PET-OMAD-S+D3(BJ) (machine-learned potential) run on SeOF2 (Pca2_1), pressurized to 2 GPa (remark: without LO-TO splitting) finished: highest optical phonon frequency at Γ = 885 cm⁻¹
DFT-HSE06 run on Al3PAsSb (P3m1), (11-20) biaxial strain, ε = +0.8% finished: calculated direct gap E_g,dir = 1.287 eV
PET-OMat-S (machine-learned potential) run on YPt2NiB (P4/mmm) finished: frequency of the lowest Γ-point optical mode (negative values denote imaginary frequencies) = -78.22 cm⁻¹
DFT-PBEsol run on In3AlAs3Sb (Pmm2) (remark: without LO-TO splitting) finished: highest optical phonon frequency at Γ = 331 cm⁻¹
DFT-r2SCAN run on tetragonal SrNbO3 finished: density of states within about 0.2 eV of the Fermi energy = 0.266 states/eV per atom
B3PW91 run on In2AlAs2Sb (Imm2) finished: calculated energy gap = 0.93 eV
DFT-PBEsol run on CaMgScWO6 (Cm) finished: formation energy from the elements = -2.78 eV/atom
DFT-r2SCAN run on Ag2CdHfSe2Te2 (Fmm2) finished: frequency of the lowest Γ-point optical mode (negative values denote imaginary frequencies) = 26.97 cm⁻¹
DFT-PBEsol run on NbMo2Rh (Ama2) finished: ρ = 10.38 g/cc, mean NN distance = 2.557 Å, lattice parameter a = 4.979 Å, unit-cell parameter b = 7.082 Å, c = 7.034 Å, mean distance d_avg of the 12 nearest atoms from the Rh site = 2.789 Å
PET-OMAD-S (machine-learned potential) run on PdAs2 (C2/c) finished: Voigt–Reuss–Hill shear modulus = 36.62 GPa, E_Hill = 95.26 GPa, Poisson's ratio from the Hill-averaged bulk and shear moduli = 0.301, longitudinal wave velocity of the polycrystalline aggregate = 4.210 km/s, transverse acoustic velocity v_T in polycrystalline form = 2.248 km/s, Debye temperature from elastic constants = 277.4 K
Stillinger-Weber (force field) run on Cd2Zn3S3Se2 (Imm2), (010) biaxial strain, ε = +2% finished: elastic strain energy = 7.374 meV per atom, average in-plane stress (tensile positive) = 2.536 GPa
DFT-r2SCAN run on NbVRe2 (Fm-3m) finished: cell volume per atom = 15.0 Å³ per atom